Simulation summary

optPBE-vdW gives PdSe$_2$ (Pa$\bar{3}$, #205) a v$_t$ (polycrystal) of 1.571 km/s and a Debye temperature from elastic wave velocities of 192.0 K.
MACE-MPA-0 (machine-learned potential) predicts that RuLi$_2$O$_3$ (C2/c, #15) (C2 order with 56% unlike pairs) has a v$_t$ (polycrystal) of 3.239 km/s and a Debye temperature from elastic wave velocities of 511.4 K.